Computed values

RPBE predicts that VCoSi4 (R-3m) (remark: doubtful: it includes the strain energy of another functional's geometry) has a ΔHf of -0.20 eV/atom.
r²SCAN+D3(BJ) gives Al₄SSe₂Te (P3m1, no. 156) a calculated band gap Eg of 0.93 eV.
PBEsol predicts that HgS₂Zn (P3m1, no. 156) has a lattice parameter along the a axis of 3.948 Å, a c of 6.579 Å, a density ρ of 6.172 g/cm^3, an avg. NN distance rNN of 2.378 Å, a min. Hg–1NN distance of 2.507 Å and a maximum first-shell Hg–neighbour separation r_max of 2.518 Å.
SCAN predicts that CoNi2TiAl4 (Pmmm) has a density of states N(E) averaged over approximately EF ± 0.2 eV of 0.640 states/eV per atom.